First-principles data

r2SCAN predicts that NH4Ga4F12 (No. 217) has a shear modulus of 51 GPa and a Young's modulus of 131 GPa.

r2SCAN predicts that chalcopyrite-type zinc silicon diphosphide has a shear modulus of 60 GPa and a Young's modulus of 148 GPa.

r2SCAN gives Ta3Zn2GaC (Fd-3m) a shear modulus of 123 GPa and a Young's modulus of 306 GPa.

r2SCAN gives Sn3TiHf4O16 (No. 1) a shear modulus of 82 GPa and a Young's modulus of 214 GPa.

PBEsol gives BiLa2Rb4SbF16 (No. 1) a shear modulus of 20 GPa and a Young's modulus of 52 GPa.

r2SCAN predicts that V3Sr5O13 (No. 147) has a shear modulus of 33 GPa and a Young's modulus of 86 GPa.

PBEsol gives WRh2 (Cmcm) a shear modulus of 156 GPa and a Young's modulus of 402 GPa.

r2SCAN+rVV10 gives WMoS4 (Pmma) a shear modulus of 41 GPa and a Young's modulus of 100 GPa.

r2SCAN gives AlInAu2Te4 (No. 23) a shear modulus of 10 GPa and a Young's modulus of 25 GPa.

r2SCAN gives Ba7PbBe4Ti7O26 (Cm) a shear modulus of 58 GPa and a Young's modulus of 151 GPa.

r2SCAN+rVV10 predicts that Ga6GeAs4Se5 (C2) has a shear modulus of 29 GPa and a Young's modulus of 71 GPa.

r2SCAN predicts that TiZr3O8 (No. 1) has a shear modulus of 80 GPa and a Young's modulus of 211 GPa.

r2SCAN gives ZnGeN2 (Pna21) a shear modulus of 103 GPa and a Young's modulus of 260 GPa.

LDA gives Rh3LaSiB (No. 187) a shear modulus of 95 GPa and a Young's modulus of 248 GPa.

r2SCAN gives Ag2CdGeTe4 (Pc) a shear modulus of 14 GPa and a Young's modulus of 38 GPa.

r2SCAN gives Mg(BF4)2 (P-3m1) a shear modulus of 23 GPa and a Young's modulus of 55 GPa.

r2SCAN gives RuCo3B5 (No. 8) a shear modulus of 122 GPa and a Young's modulus of 316 GPa.

PBEsol gives Hf3Si2N3 (No. 139) a shear modulus of 151 GPa and a Young's modulus of 366 GPa.

PBEsol predicts that Zn2Mo (No. 194) has a shear modulus of 92 GPa and a Young's modulus of 236 GPa.

r2SCAN predicts that SnLiS (No. 12) has a shear modulus of 17 GPa and a Young's modulus of 44 GPa.

r2SCAN gives pyrochlore Pt2Y2O7 a shear modulus of 103 GPa and a Young's modulus of 266 GPa.

r2SCAN gives Mg5HfO10B2 (No. 10) a shear modulus of 88 GPa and a Young's modulus of 220 GPa.

r2SCAN predicts that Ir2V2Ge9 (No. 44) has a shear modulus of 55 GPa and a Young's modulus of 140 GPa.

r2SCAN gives Al3Ti4Ta2NbO20 (Pnc2) a shear modulus of 94 GPa and a Young's modulus of 249 GPa.

r2SCAN gives V2ReMn (P4/mmm) a shear modulus of 114 GPa and a Young's modulus of 279 GPa.

PBEsol gives ScIn4S6 (C2/m) a shear modulus of 24 GPa and a Young's modulus of 63 GPa.

r2SCAN+rVV10 predicts that SnPbS2 (No. 11) has a shear modulus of 20 GPa and a Young's modulus of 51 GPa.

r2SCAN+rVV10 gives SbAsO4 (P21/m) a shear modulus of 21 GPa and a Young's modulus of 53 GPa.

r2SCAN gives Pt2PdTa (No. 11) a shear modulus of 107 GPa and a Young's modulus of 282 GPa.

r2SCAN gives Ti2GeSi3 (No. 20) a shear modulus of 115 GPa and a Young's modulus of 271 GPa.

r2SCAN predicts that W2Sn3O9 (No. 176) has a shear modulus of 12 GPa and a Young's modulus of 31 GPa.

r2SCAN gives K6Ta3Nb3O24B4 (No. 26) a shear modulus of 57 GPa and a Young's modulus of 150 GPa.